Computed values

Task: estimate the DFT (r2SCAN) result for a $\mathrm{Au_{Zn}}$ center (site 3 of 5) in Zn$_{5}$CdSe$_{3}$Te$_{3}$ in Cm (1/15 substitution).
Answer: substitution energy 2.18 eV

Task: estimate the DFT (r2SCAN) result for NpFe2Si2 in I4/mmm (remark: doubtful: it relaxed to a cell whose proportions differ from the given one's by over 8%).
Answer: formation energy -0.44 eV per atom

Task: estimate the DFT (r2SCAN) result for TiPd in P4/mmm.
Answer: lattice constant a 2.815 Å, lattice constant c 3.860 Å, density 8.373 g/cm³, mean distance to the nearest neighbour 2.773 Å and shortest distance between two atoms 2.773 Å

Q: What does hybrid DFT (HSE06) give for RbNa2AuO2 in Pnnm?
A: The calculated smallest direct gap is 3.482 eV.

Task: estimate the hybrid DFT (HSE06) result for Co$_{2}$TaP$_{2}$ in P-3m1.
Answer: density of states within about 0.4 eV of the Fermi level 0.351 states/eV per atom

Q: What does r2SCAN+rVV10 give for CrCo$_{2}$S$_{4}$ in P-42m (remark: doubtful)?
A: The formation energy is -0.56 eV per atom.

Task: estimate the DFT (r2SCAN) result for a $\mathrm{V_{In}}^{0}$ center (next to 1 In and 3 Te) in a sheet of In$_{2}$TeS (36-atom supercell).
Answer: height between the outermost atoms 5.655 Å, mean outward shift of the defect site's first shell of neighbours -0.834 Å and largest shift of a host atom 0.993 Å

Q: What does WC give for Mn substituting for Cr in Ta2CrFe3 in R-3m (1 in 4)?
A: The density of states within about 0.4 eV of the Fermi level is 1.258 states/eV per atom, the spin polarisation near the Fermi level is -10.36 %, the net spin moment of the cell is 7.336 μB and the largest spin moment on one atom is 0.790 μB.